formula & space group & case & method & remark & principal component of A(¹⁴N) with the smallest absolute value [MHz] & ¹⁴N principal hyperfine coupling constant (middle by magnitude) [MHz] & principal ¹⁴N hyperfine coupling constant of largest magnitude [MHz] & core spin-polarisation contribution to the ¹⁴N Fermi contact term [MHz] \\
\hline
wurtzite aluminum nitride & No. 186 & N$_{\mathrm{i}}$ defect, charge +2, spin 1/2, about C1 symmetry, nucleus: N with 1 N at 1.19 Å and 1 Al at 1.93 Å, part of the defect and with the most spin & HSE & - & -10.3 & -13.1 & 85.5 & -32.8 \\
beta-Si3N4 & P63/m & Si on N's site, charge +2, spin 1/2, on the N site with 3 Si at a mean 1.73 Å, about C1 symmetry, nucleus: N with 3 Si at 1.68 to 1.75 Å, 3.03 Å from the atom with the most spin & HSE & - & 12.5 & 12.8 & 28.1 & -4.91 \\
wurtzite GaN & P63mc & vacancy of Ga next to a vacancy of N, charge -1, spin 1/2, about C1 symmetry, nucleus: N with 4 Ga at 1.94 to 1.96 Å, 2.97 Å from the atom with the most spin & HSE & - & 2.43 & 2.44 & 8.52 & -1.90 \\
sinoite (disilicon dinitride oxide) & - & V$_{\mathrm{O}}$-N$_{\mathrm{O}}$, charge 0, spin 1/2, about Cs symmetry, nucleus: N with 2 Si at 1.69 Å, part of the defect and with the most spin & HSE & - & -9.64 & -11.2 & 103 & -37.5 \\
InGaZnO4 & P2/m & Li on Zn's site next to N on O's site, Ga and Zn ordered in rows, charge -1, spin 1/2, on the O site with 2 Ga and 2 Zn at a mean 2.03 Å, about Cs symmetry, nucleus: N with 2 Ga at 1.90 Å and 1 Zn at 1.96 Å, part of the defect and with the most spin & HSE & - & -7.35 & -7.36 & 115 & -41.4 \\
h-boron nitride & - & H$_{\mathrm{i}}$ defect, at the measured lattice, charge 0, spin 1/2, about C3v symmetry, nucleus: N with 3 B at 1.45 Å, 2.0 Å from the atom with the most spin & HSE & this charge is never the stable one & 9.26 & 9.26 & 23.4 & -4.30 \\